When Sn on Ge(111) is calculated with DFT (r2SCAN), the interface energy is 0.346 J/m².

When Pnma Ni2Si(001) on R-3c Ba3W2O9(01-12) is calculated with r²SCAN+rVV10, the shortest distance across is 1.76 Å and the interface dipole is 1.49 eV.

We ran r²SCAN+rVV10 on Mg2Ge(111) on Ge(111) and found that its work of separation is 1.18 J/m², its shortest distance across is 2.64 Å and its interface dipole is -1.75 eV.

When GaAs1−xSbx (x = 0.625)/Al0.5Ga0.5As0.375Sb0.625, strained to InP (001) is calculated with HSE06+SOC, the electron barrier from the first layer into the second is 0.464 eV, the hole barrier from the first layer into the second is 0.231 eV, the calculated first layer's gap is 0.648 eV and the calculated second layer's gap is 1.34 eV.

We ran DFT (r2SCAN) on MgHgSn2P4 [I-4] and found that its bulk modulus is 64 GPa.

When Er3Si5/Si(111) is calculated with r²SCAN with HSE06 band edges (remark: this method failed a lab check: a barrier's change on adding atoms; 4f levels left out), the electron barrier is 0.164 eV and the hole barrier is 0.955 eV.

We ran r²SCAN+rVV10 on Pt(110) on AgCoO2(10-10), lattice match 2 and found that its shortest distance across is 2.03 Å and its interface dipole is 0.713 eV.

We ran r²SCAN+rVV10 on NbSe3(001) on TiSi(001), lattice match 3 and found that its work of separation is 1.38 J/m², its shortest distance across is 2.32 Å and its contact potential is 0.520 eV.

We ran r²SCAN+rVV10 with HSE06 band edges on a film of Tm2O2S(0001) on WSe2(0001) (remark: 4f levels left out) and found that its valence offset (film less substrate) is -0.594 eV and its conduction offset (film less substrate) is 2.12 eV.

We ran r²SCAN+rVV10 on Ti8C5(0001) on BaCO3(001) (remark: this method failed a lab check: work of separation) and found that its work of separation is 0.643 J/m².

We ran r²SCAN+rVV10 with HSE06 band edges on a film of LiC(011) on LiCl(100) and found that its valence offset (film less substrate) is 1.25 eV and its conduction offset (film less substrate) is -2.00 eV.

When the Al(111)/InAs(110) interface is calculated with r²SCAN+rVV10 with HSE06 band edges (remark: this method failed a lab check: a barrier's change between two metals on one substrate), the electron barrier is -0.427 eV and the hole barrier is 0.718 eV. In the lab, Al on InAs shows a Schottky barrier for holes of 0.38 eV ((110) face, 80 K, p-type, atomically clean or etched surface).

We ran DFT (r2SCAN) on In/BAs(110) and found that its interface energy is 0.838 J/m².

When Ni2B(110) on NbB2(0001), lattice match 2 is calculated with r²SCAN+rVV10, the work of separation is 5.08 J/m², the shortest distance across is 2.38 Å and the contact potential is 0.272 eV.

We ran r²SCAN+rVV10 on MgCN2(01-12) on BaAgSb(10-12) and found that its work of separation is 0.624 J/m², its shortest distance across is 2.47 Å and its interface dipole is -0.163 eV.

When a film of CaGeN2(001) on BeTe(100) is calculated with r²SCAN+rVV10 with HSE06 band edges, the valence offset (film less substrate) is -1.09 eV and the conduction offset (film less substrate) is 0.540 eV.